HSE06 run on zinc scandium indium telluride (ZnScInTe3) (space group P21/m, #11) finished: calculated band gap = 0.85 eV
HSE06 run on UCs3I2Cl6 (space group C2/m, #12) finished: calculated band gap = 1.69 eV